Relaxed structures from a DFT study of interstitial Cu at the Zn core of the 30° Shockley partial in ZnSe (F-43m)

They can include metastable forms and reference structures, such as a clean host or a free molecule. Learned potentials proposed many of the starting structures, and made any amorphous part.

The defect in the perfect supercell (CuSe288Zn288, charge +1), relaxed in r2SCAN:
577
Lattice="20.8208 -19.63 0 20.8208 19.63 0 0 0 16.0279" pbc="T T T"
Se 20.824 -17.174 0.004
Zn 23.14 -16.355 0.004
Se 16.196 -13.903 0.004
Se 23.136 -13.904 0.004
Zn 18.51 -13.083 0.004
Zn 25.45 -13.087 0.004
Se 11.57 -10.633 0.003
Se 18.509 -10.632 0.003
Se 25.448 -10.634 0.003
Zn 13.883 -9.814 0.003
Zn 20.822 -9.814 0.004
Zn 27.759 -9.818 0.004
Se 13.883 -7.362 0.003
Se 20.822 -7.362 0.003
Se 27.76 -7.364 0.003
Zn 9.26 -6.545 0.004
Zn 16.197 -6.544 0.003
Zn 23.134 -6.544 0.003
Zn 30.068 -6.546 0.005
Se 9.258 -4.091 0.004
Se 16.196 -4.091 0.003
Se 23.134 -4.091 0.003
Se 30.07 -4.092 0.004
Se 37.026 -4.098 0.012
Zn 4.637 -3.27 0.005
Zn 11.573 -3.273 0.004
Zn 18.509 -3.274 0.003
Zn 25.445 -3.273 0.003
Zn 32.373 -3.269 0.011
Se 4.631 -0.818 0.004
Se 11.57 -0.82 0.003
Se 18.509 -0.82 0.003
Se 25.448 -0.82 0.003
Se 32.388 -0.818 0.004
Se 39.333 -0.815 0.006
Zn 0.008 0.009 0.008
Zn 6.947 0 0.004
Zn 13.883 -0.004 0.004
Zn 20.822 -0.005 0.004
Zn 27.758 0 0.004
Zn 34.693 0.013 0.011
Se 6.943 2.453 0.004
Se 13.882 2.451 0.004
Se 20.823 2.45 0.004
Se 27.762 2.453 0.003
Se 34.703 2.459 0.004
Zn 9.257 3.269 0.004
Zn 16.196 3.264 0.004
Zn 23.136 3.267 0.004
Zn 30.073 3.273 0.004
Zn 37.016 3.279 0.005
Se 9.254 5.723 0.004
Se 16.196 5.721 0.004
Se 23.138 5.722 0.004
Se 30.077 5.725 0.003
Zn 11.566 6.537 0.004
Zn 18.509 6.533 0.005
Zn 25.452 6.539 0.004
Zn 32.389 6.546 0.003
Se 11.566 8.993 0.004
Se 18.512 8.991 0.006
Se 25.452 8.994 0.004
Zn 13.876 9.804 0.008
Zn 20.826 9.807 0.005
Zn 27.767 9.813 0.004
Se 13.879 12.263 0.006
Se 20.827 12.264 0.006
Se 27.765 12.266 0.004
Zn 16.186 13.074 0.012
Zn 23.144 13.084 0.005
Se 23.141 15.538 0.006
Zn 18.517 16.37 0.012
Zn 19.668 -16.352 2.007
Se 19.666 -13.903 2.007
Se 26.606 -13.906 2.007
Zn 15.039 -13.083 2.007
Zn 21.98 -13.085 2.007
Se 15.039 -10.632 2.007
Se 21.979 -10.633 2.007
Se 28.917 -10.635 2.007
Zn 10.414 -9.815 2.007
Zn 17.353 -9.814 2.007
Zn 24.291 -9.816 2.007
Se 10.414 -7.363 2.007
Se 17.352 -7.362 2.007
Se 24.291 -7.363 2.007
Se 31.229 -7.365 2.007
Zn 12.728 -6.544 2.007
Zn 19.665 -6.544 2.007
Zn 26.601 -6.545 2.007
Zn 33.536 -6.546 2.007
Se 5.789 -4.092 2.007
Se 12.727 -4.091 2.007
Se 19.665 -4.091 2.007
Se 26.602 -4.092 2.007
Se 33.545 -4.092 2.007
Zn 8.104 -3.272 2.007
Zn 15.041 -3.274 2.007
Zn 21.978 -3.274 2.007
Zn 28.91 -3.271 2.007
Zn 35.851 -3.267 2.007
Se 1.162 -0.818 2.007
Se 8.1 -0.819 2.007
Se 15.039 -0.82 2.007
Se 21.979 -0.82 2.007
Se 28.918 -0.819 2.007
Se 35.86 -0.817 2.007
Zn 3.479 0.003 2.007
Zn 10.415 -0.002 2.007
Zn 17.353 -0.005 2.007
Zn 24.291 -0.003 2.007
Zn 31.226 0.003 2.007
Zn 38.171 0.009 2.007
Se 3.473 2.454 2.007
Se 10.412 2.452 2.007
Se 17.353 2.451 2.007
Se 24.293 2.451 2.007
Se 31.232 2.454 2.007
Se 38.174 2.456 2.007
Zn 5.788 3.272 2.007
Zn 12.726 3.266 2.007
Zn 19.666 3.264 2.007
Zn 26.605 3.27 2.007
Zn 33.541 3.279 2.007
Se 12.725 5.722 2.007
Se 19.667 5.721 2.007
Se 26.607 5.723 2.007
Se 33.546 5.728 2.007
Zn 8.098 6.54 2.007
Zn 15.037 6.534 2.007
Zn 21.981 6.536 2.007
Zn 28.92 6.542 2.007
Se 15.039 8.992 2.007
Se 21.982 8.993 2.007
Se 28.921 8.995 2.007
Zn 10.407 9.81 2.007
Zn 17.351 9.804 2.007
Zn 24.297 9.811 2.007
Se 17.355 12.263 2.007
Se 24.296 12.266 2.007
Zn 19.669 13.083 2.007
Zn 26.612 13.085 2.007
Se 19.67 15.538 2.007
Zn 21.987 16.362 2.007
Se 20.824 -17.174 4.01
Zn 23.14 -16.355 4.009
Se 16.196 -13.902 4.01
Se 23.136 -13.904 4.01
Zn 18.51 -13.083 4.01
Zn 25.45 -13.087 4.01
Se 11.57 -10.633 4.01
Se 18.509 -10.632 4.01
Se 25.448 -10.634 4.01
Zn 13.883 -9.814 4.01
Zn 20.822 -9.814 4.01
Zn 27.759 -9.818 4.01
Se 13.883 -7.362 4.01
Se 20.822 -7.362 4.01
Se 27.76 -7.364 4.01
Zn 9.26 -6.545 4.01
Zn 16.197 -6.544 4.01
Zn 23.134 -6.544 4.01
Zn 30.068 -6.546 4.008
Se 9.258 -4.091 4.01
Se 16.196 -4.091 4.01
Se 23.134 -4.091 4.011
Se 30.07 -4.092 4.01
Se 37.026 -4.098 4.002
Zn 4.637 -3.27 4.008
Zn 11.573 -3.273 4.01
Zn 18.509 -3.274 4.01
Zn 25.445 -3.273 4.01
Zn 32.373 -3.269 4.002
Se 4.631 -0.818 4.01
Se 11.57 -0.82 4.01
Se 18.509 -0.82 4.01
Se 25.448 -0.82 4.01
Se 32.388 -0.818 4.01
Se 39.333 -0.815 4.008
Zn 0.008 0.009 4.006
Zn 6.947 0 4.01
Zn 13.883 -0.004 4.01
Zn 20.822 -0.005 4.01
Zn 27.758 0 4.01
Zn 34.693 0.013 4.002
Se 6.943 2.453 4.01
Se 13.882 2.451 4.01
Se 20.823 2.45 4.01
Se 27.762 2.453 4.01
Se 34.703 2.459 4.01
Zn 9.257 3.269 4.01
Zn 16.196 3.264 4.01
Zn 23.136 3.267 4.01
Zn 30.073 3.273 4.01
Zn 37.016 3.279 4.008
Se 9.254 5.723 4.01
Se 16.196 5.721 4.01
Se 23.138 5.722 4.01
Se 30.077 5.725 4.01
Zn 11.566 6.537 4.009
Zn 18.509 6.533 4.008
Zn 25.452 6.539 4.01
Zn 32.389 6.546 4.01
Se 11.566 8.993 4.01
Se 18.512 8.991 4.008
Se 25.452 8.994 4.009
Zn 13.876 9.804 4.006
Zn 20.826 9.807 4.008
Zn 27.767 9.813 4.01
Se 13.879 12.263 4.008
Se 20.827 12.264 4.007
Se 27.765 12.266 4.01
Zn 16.187 13.074 4.002
Zn 23.144 13.084 4.008
Se 23.141 15.538 4.008
Zn 18.517 16.37 4.002
Zn 35.794 -3.226 5.908
Zn 19.669 -16.351 6.012
Se 19.666 -13.903 6.014
Se 26.605 -13.906 6.014
Zn 15.038 -13.083 6.013
Zn 21.98 -13.084 6.013
Se 15.039 -10.633 6.014
Se 21.979 -10.633 6.014
Se 28.917 -10.636 6.014
Zn 10.414 -9.815 6.014
Zn 17.353 -9.814 6.014
Zn 24.291 -9.815 6.014
Se 10.414 -7.362 6.014
Se 17.352 -7.362 6.014
Se 24.291 -7.363 6.014
Se 31.228 -7.365 6.013
Zn 33.535 -6.555 6.003
Zn 12.728 -6.544 6.014
Zn 19.665 -6.544 6.014
Zn 26.602 -6.545 6.013
Se 5.791 -4.092 6.01
Se 12.726 -4.091 6.014
Se 19.665 -4.091 6.014
Se 26.603 -4.091 6.014
Se 33.53 -4.097 6.014
Zn 8.107 -3.272 6.013
Zn 15.04 -3.274 6.014
Zn 21.977 -3.274 6.014
Zn 28.911 -3.271 6.013
Se 1.162 -0.815 6.01
Se 8.1 -0.819 6.014
Se 15.039 -0.82 6.014
Se 21.979 -0.82 6.014
Se 28.917 -0.819 6.013
Se 35.86 -0.801 6.014
Zn 3.482 0.005 6.012
Zn 10.415 -0.002 6.014
Zn 17.353 -0.005 6.014
Zn 24.291 -0.003 6.014
Zn 31.224 0.005 6.01
Zn 38.179 0.013 6.003
Se 3.473 2.455 6.013
Se 10.412 2.452 6.014
Se 17.352 2.451 6.014
Se 24.293 2.452 6.014
Se 31.232 2.454 6.013
Se 38.174 2.458 6.013
Zn 5.789 3.272 6.013
Zn 12.726 3.265 6.013
Zn 19.667 3.262 6.013
Zn 26.605 3.27 6.013
Zn 33.542 3.277 6.013
Se 12.724 5.722 6.013
Se 19.669 5.719 6.01
Se 26.607 5.723 6.013
Se 33.546 5.727 6.014
Zn 8.098 6.54 6.013
Zn 15.037 6.53 6.012
Zn 21.983 6.534 6.013
Zn 28.92 6.542 6.013
Se 15.037 8.991 6.01
Se 21.983 8.992 6.011
Se 28.921 8.996 6.013
Zn 10.406 9.809 6.012
Zn 17.346 9.799 6.003
Zn 24.3 9.809 6.012
Se 17.36 12.261 6.003
Se 24.297 12.265 6.011
Zn 19.674 13.08 6.003
Zn 26.615 13.084 6.013
Se 19.674 15.535 6.003
Zn 21.991 16.368 6.003
Se 20.824 -17.172 8.017
Zn 23.141 -16.353 8.015
Se 16.196 -13.903 8.017
Se 23.136 -13.903 8.017
Zn 18.51 -13.083 8.017
Zn 25.45 -13.086 8.017
Se 11.57 -10.633 8.017
Se 18.509 -10.633 8.017
Se 25.448 -10.634 8.017
Zn 13.883 -9.814 8.017
Zn 20.822 -9.814 8.017
Zn 27.76 -9.817 8.017
Se 13.883 -7.362 8.017
Se 20.822 -7.362 8.017
Se 27.76 -7.363 8.017
Zn 9.261 -6.545 8.017
Zn 16.197 -6.544 8.017
Zn 23.134 -6.544 8.017
Zn 30.068 -6.546 8.016
Se 9.257 -4.091 8.017
Se 16.196 -4.091 8.017
Se 23.135 -4.091 8.017
Se 30.071 -4.092 8.017
Se 36.999 -4.079 7.988
Zn 4.649 -3.27 8.012
Zn 11.572 -3.274 8.017
Zn 18.509 -3.274 8.017
Zn 25.445 -3.273 8.017
Zn 32.371 -3.262 8.017
Se 4.631 -0.818 8.017
Se 11.569 -0.82 8.017
Se 18.509 -0.82 8.017
Se 25.448 -0.82 8.017
Se 32.384 -0.815 8.017
Se 39.331 -0.804 8.017
Zn 0.011 0.012 8.006
Zn 6.949 0 8.017
Zn 13.884 -0.004 8.017
Zn 20.822 -0.005 8.017
Zn 27.758 0 8.017
Zn 34.687 0.013 8.017
Se 6.942 2.453 8.017
Se 13.882 2.451 8.017
Se 20.823 2.451 8.017
Se 27.762 2.453 8.017
Se 34.702 2.458 8.017
Zn 9.257 3.268 8.017
Zn 16.196 3.263 8.017
Zn 23.136 3.266 8.017
Zn 30.073 3.273 8.017
Zn 37.015 3.279 8.016
Se 9.254 5.723 8.017
Se 16.195 5.722 8.017
Se 23.138 5.722 8.017
Se 30.076 5.725 8.017
Zn 11.566 6.535 8.015
Zn 18.512 6.522 8.012
Zn 25.452 6.538 8.017
Zn 32.389 6.545 8.017
Se 11.564 8.992 8.017
Se 18.518 8.988 8.004
Se 25.453 8.994 8.016
Zn 13.873 9.8 8.006
Zn 20.838 9.8 8.017
Zn 27.768 9.812 8.017
Se 13.868 12.261 8.017
Se 20.831 12.261 8.006
Se 27.766 12.266 8.017
Zn 16.167 13.046 7.971
Zn 23.154 13.075 8.017
Se 23.146 15.533 8.004
Zn 18.537 16.397 7.971
Zn 19.669 -16.351 10.021
Se 19.666 -13.903 10.021
Se 26.606 -13.905 10.021
Zn 15.038 -13.083 10.021
Zn 21.981 -13.084 10.021
Se 15.039 -10.633 10.021
Se 21.979 -10.633 10.021
Se 28.917 -10.635 10.021
Zn 10.415 -9.815 10.021
Zn 17.353 -9.814 10.021
Zn 24.291 -9.815 10.021
Se 10.414 -7.362 10.021
Se 17.352 -7.362 10.021
Se 24.291 -7.363 10.021
Se 31.227 -7.365 10.021
Zn 33.53 -6.55 10.021
Zn 12.728 -6.544 10.021
Zn 19.665 -6.544 10.021
Zn 26.602 -6.545 10.021
Se 5.788 -4.092 10.021
Se 12.726 -4.091 10.021
Se 19.665 -4.091 10.021
Se 26.603 -4.091 10.021
Se 33.532 -4.095 10.021
Zn 8.106 -3.272 10.021
Zn 15.04 -3.274 10.021
Zn 21.978 -3.274 10.021
Zn 28.911 -3.271 10.021
Zn 35.803 -3.233 10.02
Se 1.16 -0.801 10.021
Se 8.1 -0.82 10.021
Se 15.039 -0.82 10.021
Se 21.979 -0.82 10.021
Se 28.916 -0.819 10.021
Se 35.859 -0.804 10.021
Zn 3.488 0.011 10.021
Zn 10.415 -0.003 10.021
Zn 17.353 -0.005 10.021
Zn 24.291 -0.003 10.021
Zn 31.222 0.006 10.021
Zn 38.173 0.017 10.021
Se 3.474 2.458 10.021
Se 10.411 2.451 10.021
Se 17.352 2.451 10.021
Se 24.293 2.452 10.021
Se 31.232 2.455 10.021
Se 38.174 2.46 10.021
Zn 5.791 3.274 10.021
Zn 12.725 3.263 10.021
Zn 19.666 3.263 10.021
Zn 26.605 3.27 10.021
Zn 33.542 3.278 10.021
Se 12.721 5.72 10.021
Se 19.667 5.722 10.021
Se 26.607 5.723 10.021
Se 33.546 5.727 10.021
Zn 8.098 6.541 10.021
Zn 15.033 6.522 10.021
Zn 21.983 6.532 10.021
Zn 28.92 6.542 10.021
Se 15.023 8.988 10.021
Se 21.985 8.991 10.021
Se 28.921 8.995 10.021
Zn 17.352 9.673 10.021
Zn 10.406 9.808 10.021
Zn 24.303 9.806 10.021
Se 17.353 12.229 10.021
Se 24.299 12.263 10.021
Zn 19.721 13.046 10.021
Zn 26.618 13.085 10.021
Cu 17.357 14.718 10.02
Se 19.702 15.552 10.021
Zn 22.111 16.404 10.021
Se 20.824 -17.172 12.025
Zn 23.141 -16.353 12.026
Se 16.196 -13.903 12.024
Se 23.136 -13.903 12.024
Zn 18.51 -13.083 12.024
Zn 25.45 -13.086 12.025
Se 11.57 -10.633 12.024
Se 18.509 -10.633 12.024
Se 25.448 -10.634 12.024
Zn 13.883 -9.814 12.024
Zn 20.822 -9.814 12.024
Zn 27.76 -9.817 12.025
Se 13.883 -7.362 12.024
Se 20.822 -7.362 12.024
Se 27.76 -7.363 12.024
Zn 9.261 -6.545 12.024
Zn 16.197 -6.544 12.024
Zn 23.134 -6.544 12.024
Zn 30.068 -6.546 12.026
Se 9.257 -4.091 12.024
Se 16.196 -4.091 12.024
Se 23.135 -4.091 12.024
Se 30.071 -4.092 12.024
Zn 4.649 -3.27 12.029
Zn 11.572 -3.274 12.024
Zn 18.509 -3.274 12.024
Zn 25.445 -3.273 12.024
Zn 32.371 -3.262 12.024
Se 4.631 -0.818 12.025
Se 11.569 -0.82 12.024
Se 18.509 -0.82 12.024
Se 25.448 -0.82 12.024
Se 32.384 -0.815 12.024
Se 39.331 -0.804 12.024
Zn 0.011 0.012 12.036
Zn 6.949 0 12.025
Zn 13.884 -0.004 12.024
Zn 20.822 -0.005 12.024
Zn 27.758 0 12.025
Zn 34.687 0.013 12.024
Se 6.942 2.453 12.024
Se 13.882 2.451 12.024
Se 20.823 2.451 12.024
Se 27.762 2.453 12.024
Se 34.702 2.458 12.024
Zn 9.257 3.268 12.025
Zn 16.196 3.263 12.024
Zn 23.136 3.266 12.024
Zn 30.073 3.273 12.025
Zn 37.015 3.279 12.026
Se 9.254 5.723 12.024
Se 16.195 5.721 12.025
Se 23.138 5.722 12.025
Se 30.076 5.725 12.024
Zn 11.566 6.535 12.026
Zn 18.512 6.522 12.029
Zn 25.452 6.538 12.024
Zn 32.389 6.545 12.024
Se 11.564 8.992 12.025
Se 18.518 8.988 12.038
Se 25.453 8.994 12.025
Zn 13.873 9.8 12.036
Zn 20.838 9.8 12.025
Zn 27.768 9.812 12.024
Se 13.868 12.261 12.024
Se 20.831 12.261 12.036
Se 27.766 12.266 12.025
Zn 23.154 13.075 12.025
Se 23.146 15.533 12.038
Se 36.999 -4.079 12.053
Zn 16.167 13.046 12.07
Zn 18.537 16.397 12.07
Zn 19.669 -16.351 14.03
Se 19.666 -13.903 14.028
Se 26.605 -13.906 14.028
Zn 15.038 -13.083 14.028
Zn 21.98 -13.084 14.028
Se 15.039 -10.633 14.028
Se 21.979 -10.633 14.028
Se 28.917 -10.636 14.028
Zn 10.414 -9.815 14.028
Zn 17.353 -9.814 14.028
Zn 24.291 -9.815 14.028
Se 10.414 -7.362 14.028
Se 17.352 -7.362 14.028
Se 24.291 -7.363 14.028
Se 31.228 -7.365 14.028
Zn 33.535 -6.555 14.038
Zn 12.728 -6.544 14.028
Zn 19.665 -6.544 14.028
Zn 26.602 -6.545 14.028
Se 5.791 -4.092 14.031
Se 12.726 -4.091 14.028
Se 19.665 -4.091 14.028
Se 26.603 -4.091 14.028
Se 33.529 -4.097 14.027
Zn 8.107 -3.272 14.029
Zn 15.04 -3.274 14.028
Zn 21.977 -3.274 14.028
Zn 28.911 -3.271 14.029
Se 1.162 -0.815 14.031
Se 8.1 -0.819 14.028
Se 15.039 -0.82 14.028
Se 21.979 -0.82 14.028
Se 28.917 -0.819 14.028
Se 35.86 -0.801 14.027
Zn 3.482 0.005 14.03
Zn 10.415 -0.002 14.028
Zn 17.353 -0.005 14.028
Zn 24.291 -0.003 14.028
Zn 31.224 0.005 14.031
Zn 38.179 0.013 14.038
Se 3.473 2.455 14.028
Se 10.412 2.452 14.028
Se 17.352 2.451 14.028
Se 24.293 2.452 14.028
Se 31.232 2.454 14.028
Se 38.174 2.458 14.028
Zn 5.789 3.272 14.028
Zn 12.726 3.265 14.028
Zn 19.667 3.262 14.029
Zn 26.605 3.27 14.028
Zn 33.542 3.277 14.029
Se 12.724 5.722 14.028
Se 19.669 5.719 14.031
Se 26.607 5.723 14.028
Se 33.546 5.727 14.028
Zn 8.098 6.54 14.028
Zn 15.037 6.53 14.03
Zn 21.983 6.534 14.029
Zn 28.92 6.542 14.028
Se 15.037 8.991 14.031
Se 21.983 8.992 14.03
Se 28.921 8.996 14.028
Zn 10.406 9.809 14.03
Zn 17.346 9.799 14.039
Zn 24.3 9.809 14.029
Se 17.36 12.261 14.039
Se 24.297 12.265 14.03
Zn 19.674 13.08 14.038
Zn 26.615 13.084 14.029
Se 19.675 15.535 14.039
Zn 21.991 16.368 14.039
Zn 35.794 -3.226 14.133
